1. single N-for-O substitution in amorphous-phase InGaZnO4, at an O site originally bonded to Ga at 2.02 Å, In at 2.11 Å, In at 2.16 Å, In at 2.29 Å, Fermi level at the conduction band minimum, against ½N2 and ½O2: HSE06 (relaxed in HSE06) (remark: a learned potential made the glass; not checked against measurements, and a related check on crystals missed; one site in one model; includes a lasting rearrangement of the glass) E_f (q = +1) 5.89 eV
2. Al/Sc-terminated Al3Sc(111) with adsorbed ScCl: r²SCAN+rVV10//rev-vdW-DF2 (remark: the same calculation in rev-vdW-DF2 missed its lab check) formation energy E_f with respect to solid scandium and gaseous HCl and H2 -2.48 eV
3. SiH3SiH2 adsorbed on Ru(0001) precovered with 11.8 Si per nm², 1.02 nm² cell: RPBE//rev-vdW-DF2 (remark: the same calculation in rev-vdW-DF2 missed its lab check on clean surfaces; the surface itself rearranges; the layer rearranges into a lower form than its reference) ΔEf [SiH4(g)/H2(g) reference] -0.46 eV
4. CH3O on the silicon-terminated IrSi(011) surface, Miller index referred to axes b < a < c: RPBE//rev-vdW-DF2 (remark: the same calculation in rev-vdW-DF2 missed its lab check) formation energy (gas-phase references: CH4, H2O, H2) 0.35 eV
5. C on Si's site near the interface of nitrided SiO2 on 4H-SiC(11-20), 2.3 Å into the 4H-SiC from interface 2, at a site bonded to 3 C + 1 N, Fermi level at the VBM of 4H-SiC, against graphite and Si: r²SCAN (remark: one site in one model; not checked against measurements) E_f (q = +1) 5.18 eV, E_f (q = 0) 4.65 eV, E_f (q = -1) 7.33 eV, E_f (q = -2) 10.31 eV
6. CH2C(CH2)OH adsorbed on Ni(111): rev-vdW-DF2 (remark: this method missed its lab check) formation energy (gas-phase references: CH4, H2O, H2) 2.57 eV
7. CH2CCH/NiSi2(111) (Si-terminated): rev-vdW-DF2 (remark: this method missed its lab check) ΔEf [CH4(g)/H2(g) reference] 3.66 eV
8. single Cl-for-O substitution in amorphous-phase In2O3, at an O site originally bonded to In at 2.05 Å, In at 2.11 Å, In at 2.20 Å, In at 2.23 Å, Fermi level at the conduction band minimum, against ½Cl2 and ½O2: HISS (remark: a learned potential made the glass; not checked against measurements; one site in one model) E_f (q = +1) 2.42 eV